Calculated properties

Calculations on Se-substituted 3C-SiC (F-43m) at a doping level of 1.5×10²¹ atoms/cm³ (3.12% of Si lattice positions) (ordered neutral dopants, r2SCAN lattice parameters of the pristine host, site symmetry -43m, spin-orbit coupling neglected) with r2SCAN meta-GGA (remark: not checked against measurements; another form is close in energy, and other methods may prefer it; the Fermi level is uncertain) yield a penetration of the Fermi level into the conduction band of 0.827 eV.
With LAK on r2SCAN geometries, we obtain for Nb:MgZnO2 (Pmc2₁) at [Nb] = 6.6×10²⁰ cm⁻³, i.e. 3.12% of the Mg sites (ordered alloy phase, periodic dopants in the neutral charge state, undoped r2SCAN lattice vectors, spin-orbit effects omitted) (remark: not checked against measurements) a height of the Fermi level above the conduction band bottom for rigid-band doping of the pure crystal to the same free-electron density of 0.740 eV and a D(EF) for rigid bands of the pure host at matched electron density of 1.6e+21 per eV per cm³.
Calculations on Zn2SnO4 (P4122) with Sb on 3.12% of the Zn sites (7.7×10²⁰ cm⁻³) (periodic array of neutral dopants, site beside 4 O, at the undoped r2SCAN lattice, site symmetry 2, no spin-orbit coupling) with TASK on r2SCAN geometries (remark: not checked against measurements) yield a height of the Fermi level above the conduction band bottom for rigid-band doping of the pure crystal to the same free-electron density of 0.888 eV and a D(EF) for rigid bands of the pure host at matched electron density of 1.6e+21 per eV per cm³.
Calculations on GaP (F-43m) with Te replacing 1.56% of the P atoms (3.9×10²⁰ cm⁻³) (non-SOC calculation, ordered array of neutral impurities, host at its undoped r2SCAN lattice constants) with TASK on r2SCAN geometries (remark: not checked against measurements; the sampled k-points may miss some valleys) yield an EF − EC (undoped host with the same number of electrons in jellium) of 0.147 eV.
With TASK on r2SCAN geometries, we obtain for InGaZnO4 (space group R3m) doped with 1.4×10²¹ cm⁻³ Y on 11.1% of the Zn sites (layered Ga/Zn ordering, periodically repeated neutral impurities, r2SCAN lattice of the pure host crystal, spin-orbit coupling not included) (remark: not checked against measurements) a height of the Fermi level above the conduction band bottom for rigid-band doping of the pure crystal to the same free-electron density of 1.249 eV and a D(EF) for rigid bands of the pure host at matched electron density of 2.1e+21 per eV per cm³.
Calculations on heavily germanium-doped BAs (F-43m, 1.1×10²¹ dopant atoms/cm³ on 3.12% of the boron sites) (non-SOC calculation, ordered array of neutral impurities, host at its undoped r2SCAN lattice constants) with HSE06 on r2SCAN geometries (remark: not checked against measurements) yield an EF − EC (undoped host with the same number of electrons in jellium) of 0.308 eV.
Calculations on Zn2SnO4 (P4122) with Zr/(Zr+Zn) = 3.12% (7.7×10²⁰ cm⁻³) (ordered neutral dopants, site CN = 6 (O neighbors), undoped-host lattice (r2SCAN), site sym. 2, w/o SOC) with LAK on r2SCAN geometries (remark: not checked against measurements; another form is close in energy, and other methods may prefer it) yield an EF − EC (undoped host with the same number of electrons in jellium) of 1.366 eV.
With LAK on r2SCAN geometries, we obtain for Cl:MgZnO2 (Pmc2₁) at [Cl] = 6.6×10²⁰ cm⁻³, i.e. 1.56% of the O sites (ordered alloy, periodic array of neutral dopants, site beside 2 Mg and 2 Zn, at the undoped r2SCAN lattice, site symmetry m, no spin-orbit coupling) (remark: not checked against measurements; another form is close in energy, and other methods may prefer it) a penetration of the Fermi level into the conduction band of 0.730 eV.